r²SCAN predicts that SrAu₂SnSe₄ [C222₁] has a mass density of 6.88 g/cm3, an E_compound − E_competing phases of 5 meV/atom and a cohesive energy of 3.53 eV per atom. r²SCAN predicts that the (001) surface of BaAcSiO3N [Pnma] has a surface energy γ of 0.71 J m-2.